Computed values

## TiCr2 [Fd-3m], molybdenum-for-chromium substitution, 1 in 16
r²SCAN results
unit-cell edge length a: 6.861 Å
⟨d_NN⟩ (dopant site, 6-fold coordination): 2.482 Å
lattice volume change on a per-atom basis: 1.668 %

## B4PAs2Sb [Pmm2], nitrogen-for-phosphorus substitution, 1 in 8
DFT-LDA results
remark: doubtful: it includes the strain energy of another functional's geometry
energy of substitution: 1.7 eV

## Ru4Rh [P-3m1], Au substituting for Ru (site 4 of 4), 4.17% Au
TASK results
density of states N(E) averaged over approximately E_F ± 0.4 eV: 0.877 states/eV per atom

## Ca6Zn5Sn [Immm], neutral zinc vacancy (site 2 of 3), 24-atom cell, from the pure elements
PET-MAD-S 1.6 (machine-learned potential) results
energy of formation: 0.7 eV

## Y6Rh5Pd (010) [Cmmm], 14.4 Å film
HISS results
work function Φ: 3.4 eV

## KCd2Zn2As3 [R-3m]
CAM-B3LYP results
calculated largest spacing between adjacent energy levels near the Fermi level: 2.649 eV
calculated ε(lowest unoccupied) − ε(highest occupied): 2.649 eV

## LaYSbO2 [I4mm], neutral boron interstitial defect, 25-atom cell, from the pure elements
rev-vdW-DF2 results
remark: doubtful: it includes the strain energy of another functional's geometry
energy of formation: 2.1 eV

## LaPdAuSn2 [P-1], neutral lanthanum vacancy, 30-atom cell, from the pure elements
r²SCAN results
energy of formation: 4.2 eV

## Zr2N2O (101) [I4/mmm], 11.3 Å film
HISS results
calculated minimum vertical band gap: 4.114 eV

## CaAu2Al [Pnma], (100) surface, 7.5 Å film
r²SCAN results
average nearest-neighbor distance: 2.679 Å
film thickness (nucleus to nucleus): 6.176 Å
minimum atomic pair distance r_min: 2.533 Å

## Ba4Au3 [C2/m]
HSE results
Debye temperature from elastic constants: 108.6 K

## LiZrRhSn [F-43m], (110) surface, 9.0 Å film
GGA-PBEsol results
work function Φ: 3.3 eV

## SrAgIn2Sn [I4mm], neutral tin-on-indium antisite defect, 25-atom cell
HSE results
density of states N(E) averaged over approximately E_F ± 0.4 eV: 0.218 states/eV per atom

## Sr3BeN2O [P4/mmm]
HSE results
unit-cell edge length a: 3.764 Å
lattice parameter c: 8.453 Å
mass density: 4.380 g/cm^3
average nearest-neighbor distance: 2.089 Å
minimum atomic pair distance r_min: 1.538 Å

## La2Ni3IrGe4 [Cmm2]
r2SCAN+SOC results
density of states N(E) averaged over approximately E_F ± 0.4 eV: 0.636 states/eV per atom

## YScSb2, (001) film, about 8 Å thick ({110} on the underlying cubic axes), with As for the outermost Sb
rMS-RPBEl results
IP: 3.5 eV